Simulation summary

silanol-terminated SiO2 (α-cristobalite, (101) face) with 4.9 single ≡Si–OH sites per nm², surface O atom (bonded to H and Si, and to Zr of the adsorbate; level with the adsorbate-free surface's top heavy atom) beside the adsorbed product of the step O-ZrCl3* + NH3 → O-ZrCl2(NH2)* + HCl (earlier: ZrCl4 binds at O-H and loses Cl as HCl), 0.61 nm⁻² coverage by r²SCAN+rVV10 (remark: the product may have lower forms) → oxygen–hydrogen bond length 0.97 angstrom, oxygen–silicon bond length 1.67 angstrom, bond length between surface O and adsorbate Zr 2.41 angstrom